Simulation summary

compound	case	theory	remark	result
added oxygen atom in amorphous Ti35Si22N43	in one cell, at the most stable site, with nearby atoms Ti 1.94, Ti 1.98, Ti 2.05, Ti 2.39 Å away, without zero-point energy	r2SCAN	not checked against measurements; a learned potential made the glass	incorporation energy per atom at the most stable site (triplet O2 gas reference) -3.93 eV
added oxygen atom in amorphous Al60Ti40	in one cell, at the most stable site, with nearby atoms Ti 1.95, Ti 1.99, Ti 2.08, Ti 2.14, Ti 2.20 Å away, without zero-point energy	PBEsol on rescaled r2SCAN geometries	not checked against measurements; a learned potential made the glass	incorporation energy per atom at the most stable site (triplet O2 gas reference) -5.02 eV
added hydrogen atom in amorphous TaN	in one cell, at the most stable site, with nearby atoms Ta 1.86, Ta 1.92, N 2.23 Å away, without zero-point energy	r2SCAN	not checked against measurements; a learned potential made the glass	energy change per atom on dissolving from H2 gas into the most stable site -0.26 eV
added oxygen atom in amorphous WSi2	mean over cells, without zero-point energy	RPBE on rescaled r2SCAN geometries	not checked against measurements; the glass itself settled at a site, which makes this unsure; a learned potential made the glass	incorporation energy per atom at the most stable site (triplet O2 gas reference) -2.40 eV
added chlorine atom in amorphous Ta2N	mean over cells, without zero-point energy	r2SCAN	not checked against measurements; the glass itself settled at a site, which makes this unsure; a most stable site has a host atom moved to another place, and a lower one may have been missed; a cell of the glass isn't fully settled; a learned potential made the glass	energy change per atom on dissolving from Cl2 gas into the most stable site -0.97 eV
added fluorine atom in amorphous TiN	in one cell, at the most stable site, with nearby atoms Ti 2.07, Ti 2.14, Ti 2.57 Å away, without zero-point energy	PBEsol on rescaled r2SCAN geometries	not checked against measurements; a cell of the glass isn't fully settled; a most stable site has a host atom moved to another place, and a lower one may have been missed; a learned potential made the glass	energy change per atom on dissolving from F2 gas into the most stable site -4.51 eV
added boron atom in amorphous MoN	mean over cells, without zero-point energy	r2SCAN	not checked against measurements; a learned potential made the glass	solution energy at the most stable site (per atom, from α-rhombohedral B) -0.74 eV
added fluorine atom in amorphous TiSi	mean over cells, without zero-point energy	r2SCAN	not checked against measurements; a site's energy may be too low, if the glass itself settled; a most stable site has a host atom moved to another place, and a lower one may have been missed; a learned potential made the glass	energy change per atom on dissolving from F2 gas into the most stable site -3.31 eV
added hydrogen atom in amorphous Ta36Si14N50	mean over cells, without zero-point energy	RPBE on rescaled r2SCAN geometries	not checked against measurements; a cell of the glass isn't fully settled; a learned potential made the glass	energy change per atom on dissolving from H2 gas into the most stable site -0.28 eV
added chlorine atom in amorphous TaN	in one cell, at the most stable site, with nearby atoms Ta 2.48, Ta 2.49, Ta 2.50, N 2.71, N 2.79, N 2.81, Ta 3.02 Å away, without zero-point energy	PBEsol on rescaled r2SCAN geometries	not checked against measurements; a most stable site has a host atom moved to another place, and a lower one may have been missed; a learned potential made the glass	energy change per atom on dissolving from Cl2 gas into the most stable site -1.16 eV
added oxygen atom in amorphous Ta50Si20N30	in one cell, at the most stable site, with nearby atoms Ta 2.04, Ta 2.13, Ta 2.22, Ta 2.43 Å away, without zero-point energy	PBEsol on rescaled r2SCAN geometries	not checked against measurements; the glass itself settled at a site, which makes this unsure; a learned potential made the glass	incorporation energy per atom at the most stable site (triplet O2 gas reference) -3.16 eV
added oxygen atom in amorphous Ti42Si8N50	in one cell, at the most stable site, with nearby atoms Si 1.61, Ti 1.87, N 2.56 Å away, without zero-point energy	PBEsol on rescaled r2SCAN geometries	not checked against measurements; a learned potential made the glass	incorporation energy per atom at the most stable site (triplet O2 gas reference) -4.55 eV
added oxygen atom in amorphous Ru50Ta50	in one cell, at the most stable site, with nearby atoms Ta 2.10, Ta 2.11, Ta 2.11, Ta 2.12, Ru 2.39 Å away, without zero-point energy	r2SCAN	not checked against measurements; a learned potential made the glass	incorporation energy per atom at the most stable site (triplet O2 gas reference) -3.40 eV
added nitrogen atom in amorphous Ta36Si14N50	in one cell, at the most stable site, with nearby atoms Si 1.76, Ta 2.03, Ta 2.10, Ta 2.25 Å away, without zero-point energy	r2SCAN	not checked against measurements; the glass itself settled at a site, which makes this unsure; a learned potential made the glass	energy change per atom on dissolving from N2 gas into the most stable site -1.68 eV
an extra O atom in amorphous W4N	in one cell, at the most stable site, with nearby atoms W 2.08, W 2.09, W 2.14, W 2.14 Å away, without zero-point energy	r2SCAN	not checked against measurements; the glass itself settled at a site, which makes this unsure; a most stable site has a host atom moved to another place, and a lower one may have been missed; a learned potential made the glass	incorporation energy per atom at the most stable site (triplet O2 gas reference) -3.06 eV
added oxygen atom in amorphous Ta2N	in one cell, at the most stable site, with nearby atoms Ta 1.99, Ta 2.14, Ta 2.36 Å away, without zero-point energy	r2SCAN	not checked against measurements; a most stable site has a host atom moved to another place, and a lower one may have been missed; a learned potential made the glass	incorporation energy per atom at the most stable site (triplet O2 gas reference) -4.06 eV
added carbon atom in amorphous Ta4N5	in one cell, at the most stable site, with nearby atoms Ta 2.08, Ta 2.13, Ta 2.13, Ta 2.19, Ta 2.32 Å away, without zero-point energy	r2SCAN	not checked against measurements; a learned potential made the glass	solution energy at the most stable site (per atom, from diamond) 0.18 eV
added hydrogen atom in amorphous W2N	mean over cells, without zero-point energy	RPBE on rescaled r2SCAN geometries	not checked against measurements; the glass itself settled at a site, which makes this unsure; a learned potential made the glass	energy change per atom on dissolving from H2 gas into the most stable site -0.16 eV
an extra Cl atom in amorphous Ta4N5	in one cell, at the most stable site, with nearby atoms Ta 2.40, Ta 2.50, N 2.52, Ta 2.52, N 2.69, N 2.72, Ta 2.82, Ta 2.95 Å away, without zero-point energy	RPBE on rescaled r2SCAN geometries	not checked against measurements; a most stable site has a host atom moved to another place, and a lower one may have been missed; a learned potential made the glass	energy change per atom on dissolving from Cl2 gas into the most stable site 0.23 eV
an extra C atom in amorphous TaN	in one cell, at the most stable site, with nearby atoms Ta 2.11, Ta 2.16, Ta 2.16, Ta 2.19, Ta 2.27, Ta 2.31 Å away, without zero-point energy	r2SCAN	not checked against measurements; a most stable site has a host atom moved to another place, and a lower one may have been missed; a learned potential made the glass	solution energy at the most stable site (per atom, from diamond) -0.62 eV
an extra O atom in amorphous TiN	in one cell, at the most stable site, with nearby atoms Ti 1.91, Ti 1.95, Ti 2.31 Å away, without zero-point energy	r2SCAN	not checked against measurements; a most stable site has a host atom moved to another place, and a lower one may have been missed; a learned potential made the glass	incorporation energy per atom at the most stable site (triplet O2 gas reference) -5.11 eV
added hydrogen atom in amorphous MoN	in one cell, at the most stable site, with nearby atoms N 1.03, N 2.16, Mo 2.34 Å away, without zero-point energy	RPBE on rescaled r2SCAN geometries	not checked against measurements; a learned potential made the glass	energy change per atom on dissolving from H2 gas into the most stable site -0.20 eV
an extra F atom in amorphous MoN	mean over cells, without zero-point energy	r2SCAN	not checked against measurements; a most stable site has a host atom moved to another place, and a lower one may have been missed; a learned potential made the glass	energy change per atom on dissolving from F2 gas into the most stable site -3.35 eV
added nitrogen atom in amorphous TiSi	in one cell, at the most stable site, with nearby atoms Si 1.85, Ti 2.08, Ti 2.09, Ti 2.10, Ti 2.14, Ti 2.16 Å away, without zero-point energy	PBEsol on rescaled r2SCAN geometries	not checked against measurements; a learned potential made the glass	energy change per atom on dissolving from N2 gas into the most stable site -2.65 eV